r²SCAN predicts that trigonal La2Pd6In(10-11) surface [P-3m1, trigonal] (3.9 Å film) has a surface energy of 1.14 J/m².
GGA-PBEsol gives the (100) surface of BaSrCdPBi [Cmc21] (6.9 Å film) a surface energy of 0.70 J/m².
SCAN+rVV10 predicts that orthorhombic BiAsS3(0 0 1) surface [Pnma, orthorhombic] (19.5 Å film) (remark: doubtful: it includes the strain energy of another functional's geometry) has a surface energy of 0.26 J/m².
PET-OMAD-S (machine-learned potential) predicts that the (11-20) surface of ScSH [P-6m2] (3.5 Å film) has a surface energy of 1.00 J/m².
MEAM (force field) gives rhombohedral Pt3Ni5(11-20) surface [R3m, rhombohedral] (4.0 Å film) a surface energy of 1.89 J/m².
PET-OMat-S (machine-learned potential) predicts that a (11-20) slab of hexagonal lead telluride (PbTe) [P63/mmc, hexagonal] (9.0 Å film) has a surface energy of 0.21 J/m².
r2SCAN+rVV10 gives trigonal NiPtBi2(11-20) surface [P-3m1, trigonal] (10.7 Å film) a surface energy of 0.99 J/m².
r²SCAN gives the (100) surface of Ir2Pt [I4/mmm] (6.8 Å film) a surface energy of 2.72 J/m².
LDA gives tetragonal Zn2In3(1 0 0) surface [P4/mbm, tetragonal] (7.2 Å film) a surface energy of 0.76 J/m².
LDA predicts that the (100) surface of CaHOF [Pmn21] (8.8 Å film) (remark: doubtful: it includes the strain energy of another functional's geometry) has a surface energy of 1.02 J/m².
HISS gives tetragonal ScW(1 0 0) surface [P4/nmm, tetragonal] (11.2 Å film) (remark: doubtful: it includes the strain energy of another functional's geometry) a surface energy of 2.42 J/m².
r²SCAN predicts that orthorhombic RuPd5GeSi2(1 1 0) surface [Amm2, orthorhombic] (6.9 Å film) has a surface energy of 1.57 J/m².
HSEsol+SOC gives cubic SrLaAgIn(1 1 0) surface [F-43m, cubic] (8.2 Å film) (remark: doubtful: it includes the strain energy of another functional's geometry) a surface energy of 0.73 J/m².
r²SCAN gives tetragonal TaNb2As(1 0 0) surface [I-4, tetragonal] (10.3 Å film) a surface energy of 2.23 J/m².
GGA-PBEsol predicts that hexagonal Zr2V3Ru(10-10) surface [P63/mmc, hexagonal] (9.0 Å film) has a surface energy of 2.50 J/m².
HSE06 predicts that trigonal Co2AgAl(11-20) surface [P3m1, trigonal] (5.4 Å film) (remark: doubtful: it includes the strain energy of another functional's geometry) has a surface energy of 1.39 J/m².
GGA-PBEsol gives trigonal Rh2Ni(10-10) surface [P-3m1, trigonal] (9.1 Å film) a surface energy of 2.62 J/m².
MACE-MPA-0 (machine-learned potential) gives orthorhombic Y2Ni2Ga(1 0 0) surface [Immm, orthorhombic] (6.2 Å film) a surface energy of 1.25 J/m².
HSE06 predicts that the (10-10) surface of Mn3Rh2Pt [P-3m1] (3.7 Å film) (remark: doubtful: it includes the strain energy of another functional's geometry) has a surface energy of 1.97 J/m².
SevenNet-l3i5 (machine-learned potential) gives tetragonal LaRhPF(1 0 0) surface [P4/nmm, tetragonal] (5.8 Å film) a surface energy of 0.56 J/m².
HSE12 predicts that the (110) surface of Pd5Ag4Zn [P4/mmm] (6.0 Å film) (remark: doubtful: it includes the strain energy of another functional's geometry) has a surface energy of 1.18 J/m².
r²SCAN gives monoclinic AgZnGaSe3(0 1 0) surface [Cm, monoclinic] (8.0 Å film) a surface energy of 0.31 J/m².
PET-MAD-S 1.6 (machine-learned potential) gives the (100) surface of Hf2MoPtSi2 [Pmn21] (11.1 Å film) a surface energy of 2.56 J/m².
HSE06 gives cubic CuSn2(1 1 1) surface [Fm-3m, cubic] (7.4 Å film) (remark: doubtful: it includes the strain energy of another functional's geometry) a surface energy of 0.41 J/m².
rigid-ion Morse (force field) gives orthorhombic ordered Mg0.5Zn0.5O(1 0 0) surface [Pmma, orthorhombic] (19.1 Å film) a surface energy of 1.06 J/m².
HSEsol predicts that orthorhombic Ru3Rh(1 0 0) surface [Imm2, orthorhombic] (8.1 Å film) (remark: doubtful: it includes the strain energy of another functional's geometry) has a surface energy of 3.82 J/m².
LDA predicts that monoclinic ordered In0.5Al0.5Se(0 0 1) surface [C2/c, monoclinic] (9.8 Å film) (remark: doubtful: it includes the strain energy of another functional's geometry) has a surface energy of 0.54 J/m².
r2SCAN+D3(BJ) gives a (0 0 1) slab of orthorhombic tin dioxide (SnO2) [Pnma, orthorhombic] (11.3 Å film) (remark: doubtful: it includes the strain energy of another functional's geometry) a surface energy of 1.00 J/m².
MACE-MPA-0 (machine-learned potential) gives tetragonal TaMn4Al3(1 1 0) surface [P4/mmm, tetragonal] (6.3 Å film) a surface energy of 1.87 J/m².
LDA gives trigonal Ag5Cu4(10-10) surface [P31m, trigonal] (12.4 Å film) (remark: doubtful: it includes the strain energy of another functional's geometry) a surface energy of 1.39 J/m².
CHGNet 0.3.0 (machine-learned potential) predicts that rhombohedral MgSc2MnO6(11-20) surface [R-3, rhombohedral] (5.3 Å film) has a surface energy of 0.91 J/m².
r²SCAN predicts that the (11-20) surface of beta-USi2 [P6/mmm] (8.0 Å film) (remark: doubtful: it includes the strain energy of another functional's geometry) has a surface energy of 1.07 J/m².